Computed values

Formula; Case; Theory; Remark; Result
Si0.5Ge0.5(100) with OH and H coadsorbed at the Si and Ge sites, respectively, of every dimer, on alternate sides of the row; "Cl atom (in Cl3Si; bonded to Si; one of 3 alike) of reacted SiHCl3 (split into Cl3HOSi (with OH from the slab, with no bond to the surface) and H (on Si)), adsorbate coverage of 0.82 per nm²"; HSE06 ΔSCF on r²SCAN+rVV10 geometries; "its lab check passed, but had no case like this; one random arrangement of the alloy; other products may be lower"; Cl 2p3/2 binding energy (referenced to the vacuum level of the adsorbate-free surface, calibrated to one measured line) 204.95 eV
zincblende AlN with 2.08% of the anion sites occupied by P; fully relaxed Al48PN47 supercell; DFT (r2SCAN); the same calculation in HSE06 missed its lab check; theoretical band-gap energy (counting any defect levels) 3.00 eV